tetragonal ordered Pd7Ga0.5Al0.5 [P4/mmm, #123] | r2SCAN | unscreened free-carrier plasma energy ħω_p 4.91 eV | unscreened plasma energy (minimum over polarisation directions) 4.50 eV | plasmonic FOM (−Re ε/Im ε) at 633 nm 0.69 | percentage of solar radiation absorbed by an opaque slab 30 % | visible light transmittance of a 10 nm film 25 % | width of the photon-energy range with hyperbolic dispersion 0.00 eV
ScHfZrAl [Pmmm] | r2SCAN | unscreened free-carrier plasma energy ħω_p 3.35 eV | unscreened plasma energy (minimum over polarisation directions) 3.23 eV | lowest bulk plasmon energy 14.91 eV | plasmonic FOM (−Re ε/Im ε) at 633 nm 0.37 | percentage of solar radiation absorbed by an opaque slab 38 % | visible light transmittance of a 10 nm film 23 %
hexagonal Cu6AlSn [P-6m2, #187] | r2SCAN | unscreened free-carrier plasma energy ħω_p 7.86 eV | unscreened plasma energy (minimum over polarisation directions) 7.68 eV | lowest bulk plasmon energy 14.65 eV | plasmonic FOM (−Re ε/Im ε) at 633 nm 1.3 | percentage of solar radiation absorbed by an opaque slab 25 % | visible light transmittance of a 10 nm film 40 %
orthorhombic Cs2HgCl [Cmcm, #63] | r2SCAN+rVV10 | unscreened free-carrier plasma energy ħω_p 2.22 eV | unscreened plasma energy (minimum over polarisation directions) 0.48 eV | lowest bulk plasmon energy 2.04 eV | photon-energy span of the clear window above the plasmon 0.00 eV | percentage of solar radiation absorbed by an opaque slab 72 % | visible light transmittance of a 10 nm film 83 %
orthorhombic Y2PdPtGa4 [Amm2, #38] | r2SCAN | unscreened free-carrier plasma energy ħω_p 4.28 eV | unscreened plasma energy (minimum over polarisation directions) 3.84 eV | lowest bulk plasmon energy 14.08 eV | plasmonic FOM (−Re ε/Im ε) at 633 nm 0.10 | percentage of solar radiation absorbed by an opaque slab 44 % | visible light transmittance of a 10 nm film 27 %
tetragonal CaZrPt [P4/nmm, #129] | r2SCAN | unscreened free-carrier plasma energy ħω_p 3.62 eV | unscreened plasma energy (minimum over polarisation directions) 1.98 eV | lowest bulk plasmon energy 2.52 eV | photon-energy span of the clear window above the plasmon 0.00 eV | percentage of solar radiation absorbed by an opaque slab 53 % | visible light transmittance of a 10 nm film 36 %
monoclinic CaIn2Sn6 [C2/m, #12] | r2SCAN | unscreened free-carrier plasma energy ħω_p 5.74 eV | unscreened plasma energy (minimum over polarisation directions) 4.77 eV | lowest bulk plasmon energy 12.63 eV | plasmonic FOM (−Re ε/Im ε) at 633 nm 1.1 | percentage of solar radiation absorbed by an opaque slab 19 % | visible light transmittance of a 10 nm film 13 %
orthorhombic PtCuZn2 [Pmmn, #59] | r2SCAN | unscreened free-carrier plasma energy ħω_p 7.39 eV | unscreened plasma energy (minimum over polarisation directions) 6.08 eV | lowest bulk plasmon energy 12.22 eV | plasmonic FOM (−Re ε/Im ε) at 633 nm 1.6 | percentage of solar radiation absorbed by an opaque slab 25 % | visible light transmittance of a 10 nm film 40 %
hexagonal SrZn [P6_3/mmc, #194] | r2SCAN+rVV10 | unscreened free-carrier plasma energy ħω_p 3.44 eV | unscreened plasma energy (minimum over polarisation directions) 3.20 eV | lowest bulk plasmon energy 4.75 eV | photon-energy span of the clear window above the plasmon 0.00 eV | plasmonic FOM (−Re ε/Im ε) at 633 nm 1.4 | percentage of solar radiation absorbed by an opaque slab 31 %
trigonal BaInSn [P3m1, #156] | r2SCAN | unscreened free-carrier plasma energy ħω_p 3.17 eV | lowest bulk plasmon energy 10.31 eV | interband transition threshold 0.48 eV | percentage of solar radiation absorbed by an opaque slab 56 % | visible light transmittance of a 10 nm film 34 % | width of the photon-energy range with hyperbolic dispersion 0.00 eV
orthorhombic La3Al2 [Immm, #71] | r2SCAN | unscreened free-carrier plasma energy ħω_p 2.96 eV | unscreened plasma energy (minimum over polarisation directions) 2.60 eV | lowest bulk plasmon energy 11.74 eV | plasmonic FOM (−Re ε/Im ε) at 633 nm 0.08 | percentage of solar radiation absorbed by an opaque slab 39 % | visible light transmittance of a 10 nm film 20 %
cubic Ti2RhAl [F-43m, #216] | r2SCAN | unscreened free-carrier plasma energy ħω_p 2.72 eV | lowest bulk plasmon energy 16.35 eV | percentage of solar radiation absorbed by an opaque slab 46 % | visible light transmittance of a 10 nm film 14 % | ⟨ε2^inter⟩ (800–2500 nm) 13